Calculated properties

crystal; space group; system; theory; remark; E_form [eV]
orthorhombic hafnium tungsten titanium oxide HfWTi₂O₈; Cmm2; V(Ti)⁰ center (site 1 of 2), 24-atom simulation cell, with respect to the elemental phases; GGA-PBEsol; -; 3.79
trigonal SnSi₅C₆; P3m1; V(Si)⁰ center (site 3 of 5), 48-atom simulation cell, with respect to the elemental phases; r²SCAN; doubtful: it includes the strain energy of another functional's geometry; 6.91